DFT results

Q: What does LDA give for Sn₃Pb₂Si [Cm] (keeping the Sn₃Ge₂Si lattice)?
A: The density of states within about 0.2 eV of the Fermi energy is 0.531 states/eV per atom.

Task: estimate the optB88-vdW result for CaLa₂Ti [P3̄m1] (keeping the CaLa₂Zr lattice).
Answer: density of states within about 0.2 eV of the Fermi energy 1.470 states/eV per atom and mean magnitude of the group velocity on the Fermi surface 2.352 10⁵ m/s

Task: estimate the PW91 result for CoCu [P6̄m2].
Answer: density of states within about 0.2 eV of the Fermi energy 0.999 states/eV per atom, mean magnitude of the group velocity on the Fermi surface 3.219 10⁵ m/s, spin polarization near the Fermi level -66.77 % and max. atomic spin moment ms 1.674 μ_B

Task: estimate the PBE result for HfZr₂TiSi₄ [Pm] (ε_biax = +1.6% in the (100) plane).
Answer: density of states within about 0.2 eV of the Fermi energy 0.267 states/eV per atom

Q: What does r2SCAN give for GeSe2 [P-3m1]?
A: The density of states within about 0.2 eV of the Fermi energy is 0.179 states/eV per atom and the mean magnitude of the group velocity on the Fermi surface is 3.010 10⁵ m/s.

Task: estimate the PBEsol result for WC [P63mc] (+2% biaxial strain in the (0001) plane, other dimensions held).
Answer: density of states within about 0.2 eV of the Fermi energy 0.446 states/eV per atom, strain energy Es 13.88 meV atom⁻¹ and average in-plane stress (tensile positive) 9.309 GPa

Q: What does LDA give for NbN (niobium mononitride) [P6₃mc]?
A: The density of states within about 0.2 eV of the Fermi energy is 0.299 states/eV per atom and the mean magnitude of the group velocity on the Fermi surface is 3.239 10⁵ m/s.

Q: What does r2SCAN give for TiPt₂CoSi₄ [Pm] (-1.5% [010] uniaxial strain)?
A: The density of states within about 0.2 eV of the Fermi energy is 0.336 states/eV per atom.